Simulation summary

When AuBr2CsI (Fmmm) is calculated with DFT-PBEsol (remark: doubtful), the excess enthalpy over a mechanical mixture of I4/mmm CsAuBr3 and I4/mmm CsAuI3 is 1.207 meV/atom.